Simulation summary

r2SCAN+SOC run on Cs2SnCl6 (space group P-3m1), (10-10) surface, 18.7 Å film finished: valence band maximum below the vacuum level = 6.55 eV
r2SCAN run on Mg3Pd12Al (space group P4/mmm), neutral Mg-on-Pd antisite (site 5 of 5), 32-atom cell finished: D(E) averaged from about 0.4 eV below to about 0.4 eV above EF = 0.673 states/eV per atom
PBEsol run on tetragonal WTa4 (space group #87) finished: D(E) averaged from about 0.2 eV below to about 0.2 eV above EF = 1.052 states/eV per atom
HSE06 run on Pt3Ag2 (space group P-3m1), (10-10) surface, 9.5 Å film finished: computed VBM–CBM gap = 0.00 eV